DFT results

1. 4H-SiC, Ge(C) defect, 4H, hex. C lattice site, uncharged: PBEsol (partly with r2SCAN force constants) + T-matrix (remark: not checked against measurements) phonon-scattering resonance frequency f_res 4.9 THz
2. C (Fd-3m, #227), Se(C) defect, uncharged: r2SCAN + T-matrix (remark: not checked against measurements) phonon-scattering resonance frequency f_res 6.9 THz